interstitial H close to the interfaces between SiO₂ and both polar basal faces of 4H-SiC (model 3) (depth 4.9 Å into 4H-SiC measured from interface 1, the (0001) Si face of 4H-SiC facing SiO₂, 1 C and 1 Si bonding partners at charge +1, 3 Si at charge -1) was studied in HISS (remark: one site in one model; the same calculation in HSE06 missed its lab check), where its effective correlation energy U_eff at charge state 0 equals -1.31 eV.

HfO₂:(La,Ta) in the polar Pca2₁ phase, on 6.25% and 6.25% of cation sites respectively ((001) film under 0% biaxial strain, one quasirandom Hf₂₈La₂Ta₂O₆₄ supercell, lowest of the unconstrained polarization-reversal paths found, 32 f.u. reversed) was studied in r²SCAN+rVV10 (remark: not checked against measurements), where its ΔE_sw (switching barrier) equals 39.6 meV per formula unit.